DFT results

hexagonal Al3Au2NiZr3 (space group P-62m); DFT-r2SCAN; Bader volume averaged over Zr sites 14.5 Å³; Bader volume averaged over Ni sites 24.8 Å³; Bader volume averaged over Au sites 29.9 Å³; Bader volume averaged over Al sites 10.3 Å³
orthorhombic Mn4Mg3O7 (space group Immm); r2SCAN+U; band gap pressure coefficient 20.9 meV/GPa; calculated band gap volume deformation potential -3.37 eV; calculated direct-gap volume deformation potential aV -3.15 eV; logarithmic derivative of the magnetic moment with respect to volume 0.13; bulk modulus (K) 161 GPa
phosphophyllite (Zn2Fe(PO4)2·4H2O); r2SCAN+U; conduction-band effective mass 0.49 m0
monoclinic K3CeP2O8 (space group P21/m); r2SCAN+U; μ_Ce 0.95 Bohr magnetons